Pt$_2$Ni in I4/mmm, (001)-oriented surface, outermost layer Pt, subsurface Ni by r²SCAN → tensile surface stress averaged over directions 3.6 N/m
PbYb$_2$ in P6$_3$/mmc, (11$\bar{2}$0)-oriented surface, outermost layer PbYb2, subsurface PbYb2 by r²SCAN → tensile surface stress averaged over directions 1.0 N/m
Ga$_2$CuAsSe$_2$ in I$\bar{4}$m2, (116)-oriented surface, outermost layer Ga2CuAsSe2, subsurface Ga2CuAsSe2 by r²SCAN → tensile surface stress averaged over directions 0.5 N/m
Nb4FeSi in P4/mcc, (101) surface, ending in 2 Nb over FeSi by r²SCAN → tensile surface stress averaged over directions 1.9 N/m
Al$_2$Ni$_3$Mn in P$\bar{3}$m1, (0001)-oriented surface, outermost layer half a layer of Ni, subsurface Al by r²SCAN → tensile surface stress averaged over directions 1.4 N/m
BaCo2Ge2 in I4/mmm, (001) surface, ending in half a plane of Ba over Ge by r²SCAN → tensile surface stress averaged over directions 0.8 N/m
TiTe$_5$ in Cmcm, (021)-oriented surface, outermost layer half a layer of Te, subsurface half a layer of Te and Te by r2SCAN+rVV10 → tensile surface stress averaged over directions 0.2 N/m
C15 Al$_2$Ca, (110)-oriented surface, outermost layer half a layer of Al, subsurface CaAl by r²SCAN → tensile surface stress averaged over directions 0.5 N/m
TbOCl in P4/nmm, (001) surface, ending in Cl over Tb by r²SCAN (remark: 4f levels left out) → tensile surface stress averaged over directions 2.0 N/m
AuMn in P4/mmm, (110)-oriented surface, outermost layer AuMn, subsurface AuMn by r²SCAN → tensile surface stress averaged over directions 1.8 N/m
Zr$_4$SiC$_3$ in P6$_3$/mmc, (10$\bar{1}$0)-oriented surface, outermost layer Si (out of Zr$_2$SiC$_2$), subsurface 2 Zr (out of Zr$_4$C$_2$), 2 C (out of Zr$_2$SiC$_2$), Zr$_2$Si (out of Zr$_2$SiC$_2$), Zr$_2$C$_2$ (out of Zr$_4$C$_2$), Zr$_2$C$_2$ (out of Zr$_2$SiC$_2$) and Zr$_2$SiC$_2$ by r²SCAN → tensile surface stress averaged over directions 1.5 N/m
TiHf$_5$N$_6$ in C2/m, (10$\bar{1}$)-oriented surface, outermost layer TiHf5N6, subsurface TiHf5N6 by r²SCAN → tensile surface stress averaged over directions 4.6 N/m
Ga$_3$Co$_4$Ta in I4/mmm, (100)-oriented surface, outermost layer Ga3Co4Ta, subsurface Ga3Co4Ta by r²SCAN → tensile surface stress averaged over directions 3.3 N/m
Fe$_2$GdSi$_2$ in I4/mmm, (103)-oriented surface, outermost layer Fe, subsurface Si by r²SCAN → tensile surface stress averaged over directions 0.6 N/m
Pd$_4$Y$_5$Si$_6$ in Immm, (100)-oriented surface, outermost layer Pd4Y5Si6, subsurface Pd4Y5Si6 by r²SCAN → tensile surface stress averaged over directions 0.8 N/m
Ru$_2$NbY$_2$ in Immm, (001)-oriented surface, outermost layer Y, subsurface NbRu$_2$ by r²SCAN → tensile surface stress averaged over directions 1.0 N/m
Cd$_3$TeSe$_2$ in Fdd2, (100)-oriented surface, outermost layer Cd, subsurface CdTeSe$_2$ by r2SCAN+rVV10 → tensile surface stress averaged over directions 0.3 N/m
CrBaS$_2$ in P4/nmm, (101)-oriented surface, outermost layer Ba, subsurface S by r²SCAN → tensile surface stress averaged over directions -1.0 N/m
3R-CaGe$_2$, (0001)-oriented surface, outermost layer half a layer of Ca, subsurface Ge by r²SCAN → tensile surface stress averaged over directions 0.2 N/m
beta-ZrSi, (010)-oriented surface, outermost layer Zr, subsurface Si by r²SCAN → tensile surface stress averaged over directions -0.2 N/m
Pd$_2$BaS$_4$ in P2$_1$/m, (010)-oriented surface, outermost layer half a layer of PdS$_2$, subsurface BaPdS$_2$ by r²SCAN → tensile surface stress averaged over directions 0.4 N/m
C40 NbSi$_2$, (10$\bar{1}$0)-oriented surface, outermost layer half a layer of Nb, subsurface 2 Si by r²SCAN → tensile surface stress averaged over directions 0.5 N/m
LiGaCl4 in P21/c, (010) surface, ending in 2 Cl (out of GaCl3) over GaCl (out of GaCl3), Cl, Li, Li, Cl, GaCl3, GaCl3 and Cl by r²SCAN → tensile surface stress averaged over directions 0.0 N/m
Er-124 (Cu$_4$ErBa$_2$O$_8$), (110)-oriented surface, outermost layer CuO, subsurface O by r²SCAN → tensile surface stress averaged over directions 2.5 N/m
α-ZnP2 in P43212, (103) surface, ending in P over Zn by r²SCAN → tensile surface stress averaged over directions 0.0 N/m
Co$_2$Pr$_2$I in P6$_3$/mmc, (10$\bar{1}$1)-oriented surface, outermost layer Pr, subsurface Co, Co, Pr and I by r2SCAN+rVV10 → tensile surface stress averaged over directions 0.5 N/m
SnZnNd in P6$_3$/mmc, (10$\bar{1}$4)-oriented surface, outermost layer Zn, subsurface Sn by r²SCAN → tensile surface stress averaged over directions 1.0 N/m
ZrTiN2 in R-3m, (0001) surface, ending in half a plane of Zr over N by r²SCAN → tensile surface stress averaged over directions 2.5 N/m
scheelite-type ReKO$_4$, (101)-oriented surface, outermost layer K, subsurface O by r²SCAN → tensile surface stress averaged over directions 0.0 N/m
PdBa$_2$As$_2$ in C2/m, (001)-oriented surface, outermost layer Ba, subsurface As and Pd by r2SCAN+rVV10 → tensile surface stress averaged over directions 0.5 N/m
GaPd$_2$Ca$_2$ in C2/c, (001)-oriented surface, outermost layer half a layer of Ga, subsurface Ca by r²SCAN → tensile surface stress averaged over directions 1.1 N/m
GeSb$_4$S$_7$ in P2$_1$/m, (101)-oriented surface, outermost layer half a layer of S, subsurface half a layer of S and SbS by r2SCAN+rVV10 → tensile surface stress averaged over directions 0.1 N/m